First-principles data

1. gaseous BCl2(StBu), name: (tert-butanethiolato)dichloroborane: binary-encounter-Bethe (BEB) theory on G0W0 levels//ωB97X-D3(BJ) (remark: not checked against measurements) total electron-impact ionization cross section at 10 eV 0.0295 Å², total electron-impact ionization cross section at 12 eV 0.590 Å², total electron-impact ionization cross section at 15 eV 3.12 Å², total electron-impact ionization cross section at 20 eV 8.75 Å², total electron-impact ionization cross section at 30 eV 16.6 Å², total electron-impact ionization cross section at 50 eV 22.7 Å²
2. gaseous MeSH, name: methanethiol: binary-encounter-Bethe (BEB) theory on G0W0 levels//ωB97X-D3(BJ) (remark: not checked against measurements) total electron-impact ionization cross section at 10 eV 0.0999 Å², total electron-impact ionization cross section at 12 eV 0.495 Å², total electron-impact ionization cross section at 15 eV 1.36 Å², total electron-impact ionization cross section at 20 eV 3.14 Å², total electron-impact ionization cross section at 30 eV 5.58 Å², total electron-impact ionization cross section at 50 eV 7.33 Å²
3. gaseous AlMe2(hmds), name: (bis(trimethylsilyl)amido)dimethylaluminium: binary-encounter-Bethe (BEB) theory on G0W0 levels//ωB97X-D3(BJ) (remark: not checked against measurements) total electron-impact ionization cross section at 10 eV 0.186 Å², total electron-impact ionization cross section at 12 eV 1.38 Å², total electron-impact ionization cross section at 15 eV 5.39 Å², total electron-impact ionization cross section at 20 eV 14.8 Å², total electron-impact ionization cross section at 30 eV 27.4 Å², total electron-impact ionization cross section at 50 eV 36.7 Å²
4. gaseous IrMe(CO)3, name: tricarbonyl(methyl)iridium: binary-encounter-Bethe (BEB) theory on G0W0 levels//ωB97X-D3(BJ) (remark: not checked against measurements) total electron-impact ionization cross section at 10 eV 0.394 Å², total electron-impact ionization cross section at 12 eV 1.51 Å², total electron-impact ionization cross section at 15 eV 3.30 Å², total electron-impact ionization cross section at 20 eV 6.89 Å², total electron-impact ionization cross section at 30 eV 12.7 Å², total electron-impact ionization cross section at 50 eV 17.7 Å²
5. gaseous MoO2I, name: iododioxomolybdenum: binary-encounter-Bethe (BEB) theory on Hartree-Fock orbitals with an ωB97M-V threshold (remark: not checked against measurements) total electron-impact ionization cross section at 10 eV 0.0450 Å², total electron-impact ionization cross section at 12 eV 0.622 Å²
6. gaseous PH(OMe), name: hydrido(methoxo)phosphorus: binary-encounter-Bethe (BEB) theory on G0W0 levels//ωB97X-D3(BJ) (remark: not checked against measurements) total electron-impact ionization cross section at 10 eV 0.203 Å², total electron-impact ionization cross section at 12 eV 0.594 Å², total electron-impact ionization cross section at 15 eV 1.50 Å², total electron-impact ionization cross section at 20 eV 3.31 Å², total electron-impact ionization cross section at 30 eV 6.06 Å², total electron-impact ionization cross section at 50 eV 8.26 Å²
7. gaseous VBr4, name: vanadium tetrabromide: binary-encounter-Bethe (BEB) theory on G0W0 levels//ωB97X-D3(BJ) (remark: not checked against measurements) total electron-impact ionization cross section at 10 eV 0.0251 Å², total electron-impact ionization cross section at 12 eV 0.726 Å², total electron-impact ionization cross section at 15 eV 4.28 Å², total electron-impact ionization cross section at 20 eV 9.45 Å², total electron-impact ionization cross section at 30 eV 15.5 Å², total electron-impact ionization cross section at 50 eV 19.7 Å²
8. gaseous Co(MeCp)H, name: hydrido(methylcyclopentadienyl)cobalt: binary-encounter-Bethe (BEB) theory on G0W0 levels//ωB97X-D3(BJ) (remark: not checked against measurements) total electron-impact ionization cross section at 10 eV 0.409 Å², total electron-impact ionization cross section at 12 eV 1.29 Å², total electron-impact ionization cross section at 15 eV 3.05 Å², total electron-impact ionization cross section at 20 eV 6.68 Å², total electron-impact ionization cross section at 30 eV 12.1 Å², total electron-impact ionization cross section at 50 eV 16.8 Å²
9. gaseous B(SMe)3, name: tris(methanethiolato)borane: binary-encounter-Bethe (BEB) theory on G0W0 levels//ωB97X-D3(BJ) (remark: not checked against measurements) total electron-impact ionization cross section at 10 eV 0.455 Å², total electron-impact ionization cross section at 12 eV 1.87 Å², total electron-impact ionization cross section at 15 eV 4.79 Å², total electron-impact ionization cross section at 20 eV 10.4 Å², total electron-impact ionization cross section at 30 eV 17.9 Å², total electron-impact ionization cross section at 50 eV 23.1 Å²
10. gaseous TiOF, name: fluorooxotitanium: binary-encounter-Bethe (BEB) theory on G0W0 levels//ωB97X-D3(BJ) (remark: not checked against measurements) total electron-impact ionization cross section at 10 eV 0.0766 Å², total electron-impact ionization cross section at 12 eV 0.279 Å², total electron-impact ionization cross section at 15 eV 1.06 Å², total electron-impact ionization cross section at 20 eV 2.50 Å², total electron-impact ionization cross section at 30 eV 4.41 Å², total electron-impact ionization cross section at 50 eV 6.19 Å²
11. gaseous TiMeF2, name: difluoro(methyl)titanium: binary-encounter-Bethe (BEB) theory on Hartree-Fock orbitals with an ωB97M-V threshold (remark: not checked against measurements) total electron-impact ionization cross section at 10 eV 0.0451 Å², total electron-impact ionization cross section at 12 eV 0.226 Å²
12. gaseous SeH(OtBu), name: (tert-butoxo)hydridoselenium: binary-encounter-Bethe (BEB) theory on G0W0 levels//ωB97X-D3(BJ) (remark: not checked against measurements) total electron-impact ionization cross section at 10 eV 0.233 Å², total electron-impact ionization cross section at 12 eV 0.850 Å², total electron-impact ionization cross section at 15 eV 2.62 Å², total electron-impact ionization cross section at 20 eV 6.65 Å², total electron-impact ionization cross section at 30 eV 12.4 Å², total electron-impact ionization cross section at 50 eV 17.0 Å²
13. gaseous MgH(vinyl), name: hydrido(vinyl)magnesium: binary-encounter-Bethe (BEB) theory on G0W0 levels//ωB97X-D3(BJ) (remark: not checked against measurements) total electron-impact ionization cross section at 10 eV 0.102 Å², total electron-impact ionization cross section at 12 eV 0.950 Å², total electron-impact ionization cross section at 15 eV 2.42 Å², total electron-impact ionization cross section at 20 eV 4.66 Å², total electron-impact ionization cross section at 30 eV 7.35 Å², total electron-impact ionization cross section at 50 eV 9.01 Å²
14. gaseous cyclopentanone: binary-encounter-Bethe (BEB) theory on G0W0 levels//ωB97X-D3(BJ) (remark: not checked against measurements) total electron-impact ionization cross section at 10 eV 0.0402 Å², total electron-impact ionization cross section at 12 eV 0.241 Å², total electron-impact ionization cross section at 15 eV 1.32 Å², total electron-impact ionization cross section at 20 eV 4.26 Å², total electron-impact ionization cross section at 30 eV 8.93 Å², total electron-impact ionization cross section at 50 eV 13.0 Å²
15. gaseous GeF2(NH2), name: amidodifluorogermanium: binary-encounter-Bethe (BEB) theory on G0W0 levels//ωB97X-D3(BJ) (remark: not checked against measurements) total electron-impact ionization cross section at 10 eV 0.0127 Å², total electron-impact ionization cross section at 12 eV 0.163 Å², total electron-impact ionization cross section at 15 eV 0.593 Å², total electron-impact ionization cross section at 20 eV 2.03 Å², total electron-impact ionization cross section at 30 eV 4.51 Å², total electron-impact ionization cross section at 50 eV 6.91 Å²
16. gaseous PhPO3H2, name: phenylphosphonic acid: binary-encounter-Bethe (BEB) theory on G0W0 levels//ωB97X-D3(BJ) (remark: not checked against measurements) total electron-impact ionization cross section at 10 eV 0.107 Å², total electron-impact ionization cross section at 12 eV 0.822 Å², total electron-impact ionization cross section at 15 eV 2.76 Å², total electron-impact ionization cross section at 20 eV 7.09 Å², total electron-impact ionization cross section at 30 eV 13.9 Å², total electron-impact ionization cross section at 50 eV 19.9 Å²
17. gaseous BiMe3, name: trimethylbismuth: binary-encounter-Bethe (BEB) theory on G0W0 levels//ωB97X-D3(BJ) (remark: not checked against measurements) total electron-impact ionization cross section at 10 eV 0.338 Å², total electron-impact ionization cross section at 12 eV 1.42 Å², total electron-impact ionization cross section at 15 eV 3.30 Å², total electron-impact ionization cross section at 20 eV 7.01 Å², total electron-impact ionization cross section at 30 eV 11.8 Å², total electron-impact ionization cross section at 50 eV 15.1 Å²
18. gaseous GeH2(AsH3), name: (arsine)dihydridogermanium: binary-encounter-Bethe (BEB) theory on G0W0 levels//ωB97X-D3(BJ) (remark: not checked against measurements) total electron-impact ionization cross section at 10 eV 0.580 Å², total electron-impact ionization cross section at 12 eV 1.56 Å², total electron-impact ionization cross section at 15 eV 3.33 Å², total electron-impact ionization cross section at 20 eV 6.13 Å², total electron-impact ionization cross section at 30 eV 9.31 Å², total electron-impact ionization cross section at 50 eV 10.9 Å²
19. gaseous Cu(OEt), name: ethoxocopper: binary-encounter-Bethe (BEB) theory on G0W0 levels//ωB97X-D3(BJ) (remark: not checked against measurements) total electron-impact ionization cross section at 10 eV 0.236 Å², total electron-impact ionization cross section at 12 eV 0.760 Å², total electron-impact ionization cross section at 15 eV 1.94 Å², total electron-impact ionization cross section at 20 eV 4.29 Å², total electron-impact ionization cross section at 30 eV 7.70 Å², total electron-impact ionization cross section at 50 eV 10.9 Å²
20. gaseous [AlI3]2, name: aluminium triiodide dimer: binary-encounter-Bethe (BEB) theory on G0W0 levels//ωB97X-D3(BJ) (remark: not checked against measurements) total electron-impact ionization cross section at 10 eV 0.219 Å², total electron-impact ionization cross section at 12 eV 4.02 Å², total electron-impact ionization cross section at 15 eV 11.7 Å², total electron-impact ionization cross section at 20 eV 21.7 Å², total electron-impact ionization cross section at 30 eV 32.8 Å², total electron-impact ionization cross section at 50 eV 38.2 Å²
21. gaseous GaCl(PH3), name: chloro(phosphine)gallium: binary-encounter-Bethe (BEB) theory on G0W0 levels//ωB97X-D3(BJ) (remark: not checked against measurements) total electron-impact ionization cross section at 10 eV 0.172 Å², total electron-impact ionization cross section at 12 eV 1.01 Å², total electron-impact ionization cross section at 15 eV 2.90 Å², total electron-impact ionization cross section at 20 eV 6.03 Å², total electron-impact ionization cross section at 30 eV 9.75 Å², total electron-impact ionization cross section at 50 eV 12.2 Å²
22. gaseous Hf(vinyl)4, name: tetravinylhafnium: binary-encounter-Bethe (BEB) theory on Hartree-Fock orbitals with an ωB97M-V threshold (remark: not checked against measurements) total electron-impact ionization cross section at 10 eV 0.225 Å², total electron-impact ionization cross section at 12 eV 2.03 Å²
23. gaseous TiCl3(StBu), name: (tert-butanethiolato)trichlorotitanium: binary-encounter-Bethe (BEB) theory on G0W0 levels//ωB97X-D3(BJ) (remark: not checked against measurements) total electron-impact ionization cross section at 10 eV 0.0531 Å², total electron-impact ionization cross section at 12 eV 0.651 Å², total electron-impact ionization cross section at 15 eV 4.12 Å², total electron-impact ionization cross section at 20 eV 11.1 Å², total electron-impact ionization cross section at 30 eV 20.4 Å², total electron-impact ionization cross section at 50 eV 27.7 Å²
24. gaseous ZrCp(NH2)3, name: triamido(cyclopentadienyl)zirconium: binary-encounter-Bethe (BEB) theory on G0W0 levels//ωB97X-D3(BJ) (remark: not checked against measurements) total electron-impact ionization cross section at 10 eV 0.793 Å², total electron-impact ionization cross section at 12 eV 2.41 Å², total electron-impact ionization cross section at 15 eV 5.59 Å², total electron-impact ionization cross section at 20 eV 11.3 Å², total electron-impact ionization cross section at 30 eV 19.0 Å², total electron-impact ionization cross section at 50 eV 25.2 Å²
25. gaseous SiH3, name: silyl radical: binary-encounter-Bethe (BEB) theory on G0W0 levels//ωB97X-D3(BJ) (remark: not checked against measurements) total electron-impact ionization cross section at 10 eV 0.144 Å², total electron-impact ionization cross section at 12 eV 0.422 Å², total electron-impact ionization cross section at 15 eV 1.15 Å², total electron-impact ionization cross section at 20 eV 2.48 Å², total electron-impact ionization cross section at 30 eV 4.14 Å², total electron-impact ionization cross section at 50 eV 5.01 Å²
26. gaseous Nb(OEt)5, name: pentaethoxoniobium: binary-encounter-Bethe (BEB) theory on G0W0 levels//ωB97X-D3(BJ) (remark: not checked against measurements) total electron-impact ionization cross section at 10 eV 0.0621 Å², total electron-impact ionization cross section at 12 eV 1.44 Å², total electron-impact ionization cross section at 15 eV 5.41 Å², total electron-impact ionization cross section at 20 eV 14.9 Å², total electron-impact ionization cross section at 30 eV 29.0 Å², total electron-impact ionization cross section at 50 eV 41.0 Å²
27. gaseous Te(SiH3)2, name: bis(silyl)tellurium: binary-encounter-Bethe (BEB) theory on G0W0 levels//ωB97X-D3(BJ) (remark: not checked against measurements) total electron-impact ionization cross section at 10 eV 0.502 Å², total electron-impact ionization cross section at 12 eV 1.64 Å², total electron-impact ionization cross section at 15 eV 4.18 Å², total electron-impact ionization cross section at 20 eV 8.12 Å², total electron-impact ionization cross section at 30 eV 12.9 Å², total electron-impact ionization cross section at 50 eV 15.2 Å²
28. gaseous AlH2(SMe), name: dihydrido(methanethiolato)aluminium: binary-encounter-Bethe (BEB) theory on G0W0 levels//ωB97X-D3(BJ) (remark: not checked against measurements) total electron-impact ionization cross section at 10 eV 0.0766 Å², total electron-impact ionization cross section at 12 eV 0.758 Å², total electron-impact ionization cross section at 15 eV 2.37 Å², total electron-impact ionization cross section at 20 eV 5.28 Å², total electron-impact ionization cross section at 30 eV 8.88 Å², total electron-impact ionization cross section at 50 eV 11.1 Å²
29. gaseous Cu(OMe)2, name: dimethoxocopper: binary-encounter-Bethe (BEB) theory on Hartree-Fock orbitals with an ωB97M-V threshold (remark: not checked against measurements; its ionization threshold is unsure) total electron-impact ionization cross section at 10 eV 0.0558 Å², total electron-impact ionization cross section at 12 eV 0.252 Å², total electron-impact ionization cross section at 15 eV 1.10 Å²
30. gaseous Al(vinyl), name: vinylaluminium: binary-encounter-Bethe (BEB) theory on G0W0 levels//ωB97X-D3(BJ) (remark: not checked against measurements) total electron-impact ionization cross section at 10 eV 0.636 Å², total electron-impact ionization cross section at 12 eV 1.47 Å², total electron-impact ionization cross section at 15 eV 2.93 Å², total electron-impact ionization cross section at 20 eV 5.06 Å², total electron-impact ionization cross section at 30 eV 7.65 Å², total electron-impact ionization cross section at 50 eV 9.18 Å²
31. gaseous IrBr4, name: iridium tetrabromide: binary-encounter-Bethe (BEB) theory on G0W0 levels//ωB97X-D3(BJ) (remark: not checked against measurements; a ground state's spin is unsure) total electron-impact ionization cross section at 10 eV 0.215 Å², total electron-impact ionization cross section at 12 eV 1.56 Å², total electron-impact ionization cross section at 15 eV 5.34 Å², total electron-impact ionization cross section at 20 eV 11.2 Å², total electron-impact ionization cross section at 30 eV 18.2 Å², total electron-impact ionization cross section at 50 eV 22.9 Å²
32. gaseous MoI5, name: molybdenum pentaiodide: binary-encounter-Bethe (BEB) theory on G0W0 levels//ωB97X-D3(BJ) (remark: not checked against measurements) total electron-impact ionization cross section at 10 eV 1.52 Å², total electron-impact ionization cross section at 12 eV 5.20 Å², total electron-impact ionization cross section at 15 eV 12.2 Å², total electron-impact ionization cross section at 20 eV 20.7 Å², total electron-impact ionization cross section at 30 eV 30.0 Å², total electron-impact ionization cross section at 50 eV 34.5 Å²